DFT results

| Formula | Symmetry | System | Method | Result |
|---|---|---|---|---|
| Y6WO12 | R-3 | at 4 GPa | DFT (PBEsol) | computed minimum direct energy gap 3.044 eV |
| Ag₄HgGe₂O₇ | #9 | - | B1WC | computed minimum direct energy gap 1.123 eV |
| Cs₂Cu₂ZrTe₄ | #21 | -2.25% biaxial strain parallel to (001), zero out-of-plane strain | MS1 | computed minimum direct energy gap 1.781 eV |
| ordered GeSe₀.₅Te₀.₅ | #31 | +2.4% (010) biaxial strain | B1WC | computed minimum direct energy gap 1.270 eV |
| Y₃AlTe₆ | #148 | - | r2SCAN meta-GGA | computed minimum direct energy gap 1.421 eV |
| ordered AlP₀.₈₇₅As₀.₁₂₅ | #42 | - | evGW0@r²SCAN | computed minimum direct energy gap 2.437 eV |
| Ag6Si2O7 | P2/c | -1.5% uniaxial strain along [010] | r²SCAN0 | computed minimum direct energy gap 2.739 eV; median of the optical transition energies 8.719 eV |
| Au₂CdSnS₄ | #31 | keeping the Au₂CdGeS₄ lattice | HSE06 hybrid DFT | computed minimum direct energy gap 1.747 eV |